Calculated properties

crystal, system, theory, distance between the Zn and H atoms of the bond being made [angstrom], Mayer bond order between the bond-forming Zn and H atoms
TS of the ligand exchange GeH₃CH₂CH₃(g) + Zn(C₂H₅)₂(g) → GeH₂(CH₂CH₃)₂(g) + ZnH(C₂H₅)(g), singlet path, ωB97X-D3(BJ), 1.65, 0.61